DFT results

| crystal | case | method | remark | result |
|---|---|---|---|---|
| B out-diffusion at the Mo(100) surface | 1.3 B atoms/nm², from its most stable site up to 2.15 Å deep to that on the surface | r²SCAN+rVV10 + harmonic transition-state theory on rescaled rev-vdW-DF2 geometries and vibrations | not checked against measurements; a host atom moved far off its site; metastable, as a structure with a displaced host atom lies lower; the saddle leads to a state with a displaced host atom | log₁₀ rate constant (s⁻¹) at 200 °C 7.2; log₁₀ rate constant (s⁻¹) at 300 °C 8.2; log₁₀ rate constant (s⁻¹) at 400 °C 9.0 |
| non-crystalline Zn2SiO4 | reaction Si-O + NH3 → Si-NH2 + H-O of one molecule with one Si-O bond, at one 1.63 Å bond picked as typical, with the attacked Si bonded to 4 O, and the leaving O to 1 Si and 2 Zn at angles of 124° and 129° to the bond | transition-state theory on r²SCAN+rVV10 | not checked against measurements; a learned potential made the glass; other bonds change too; the search is unsure in glasses with a metal; includes the molecule's move from another atom, where it may react more easily; the attacked bond doesn't fully break; no tunnelling or back reaction | lg k at 400 °C (rate constant k in s⁻¹, reactant molecule already beside the bond) 1.1; lg k at 900 °C (rate constant k in s⁻¹, reactant molecule already beside the bond) 6.1 |
| Si46N32C26H28 model of a-SiCN:H at 21 at% H | reaction Si-H + HBr → Si-Br + H2 of one molecule with one Si-H bond, at one 1.49 Å bond picked for a low transition state, with the attacked Si bonded to 1 H and 3 C, and the leaving H to 1 Si | transition-state theory on r²SCAN+rVV10 | not checked against measurements; the glass is a bond-switching model; this glass's gap and easiest reactions may be those of defects; no tunnelling or back reaction | lg k at 400 °C (rate constant k in s⁻¹, reactant molecule already beside the bond) 7.6; log10 of the reaction rate per bond in s⁻¹ at 400 °C, in equilibrium with the gas at 1 bar 1.3; lg k at 900 °C (rate constant k in s⁻¹, reactant molecule already beside the bond) 10.0; log10 of the reaction rate per bond in s⁻¹ at 900 °C, in equilibrium with the gas at 1 bar 3.4 |
| outward hopping of H at the Si termination of ZrSi2(021) | axes c < a < b, 1.6 H atoms/nm², from its most stable site up to 2.58 Å deep to that on the surface, no tunneling | rev-vdW-DF2 + harmonic transition-state theory | not checked against measurements; almost no barrier, so only a formal rate | log₁₀ rate constant (s⁻¹) at 200 °C 12.9; log₁₀ rate constant (s⁻¹) at 300 °C 13.0; log₁₀ rate constant (s⁻¹) at 400 °C 13.0 |
| N migration toward the interior of TiSi at its Si/Ti-terminated (210) facet | axes b < c < a, the most weakly bound atom of an adsorbed layer of 5.1 N atoms/nm² (5 per cell), with the others left on the surface, from its most stable site on the surface to that up to 2.15 Å deep | RPBE + harmonic transition-state theory on rescaled rev-vdW-DF2 geometries and vibrations | not checked against measurements | log₁₀ rate constant (s⁻¹) at 200 °C 0.7; log₁₀ rate constant (s⁻¹) at 300 °C 2.8; log₁₀ rate constant (s⁻¹) at 400 °C 4.3 |
| B out-diffusion at the W(110) surface | 1.8 B atoms/nm², from its most stable site up to 2.15 Å deep to that on the surface | rev-vdW-DF2 + harmonic transition-state theory | not checked against measurements; a lower route may have been missed | log₁₀ rate constant (s⁻¹) at 200 °C -1.2; log₁₀ rate constant (s⁻¹) at 300 °C 1.4; log₁₀ rate constant (s⁻¹) at 400 °C 3.2 |
| migration of the N atom deeper into Al3Ta at its Al-terminated (110) surface | the most weakly bound atom of an adsorbed layer of 4.3 N atoms/nm² (3 per cell), with the others left on the surface, from its most stable site on the surface to that up to 2.15 Å deep | r²SCAN+rVV10 + harmonic transition-state theory on rescaled rev-vdW-DF2 geometries and vibrations | not checked against measurements | log₁₀ rate constant (s⁻¹) at 200 °C -0.2; log₁₀ rate constant (s⁻¹) at 300 °C 2.2; log₁₀ rate constant (s⁻¹) at 400 °C 3.8 |
| amorphous Hf2Si2O5N2 | reaction Hf-O + H2 → Hf-H + H-O of one molecule with one Hf-O bond, at one 1.96 Å bond picked for a low transition state, with the attacked Hf bonded to 4 O and 2 N, and the leaving O to 1 Si and 1 Hf at an angle of 131° to the bond | transition-state theory on r²SCAN+rVV10 | not checked against measurements; a learned potential made the glass; may be several orders of magnitude too high; the search is unsure in glasses with a metal; the attacked bond doesn't fully break; no tunnelling or back reaction | lg k at 25 °C (rate constant k in s⁻¹, reactant molecule already beside the bond) 1.2; log10 of the reaction rate per bond in s⁻¹ at 25 °C, in equilibrium with the gas at 1 bar -11.0 |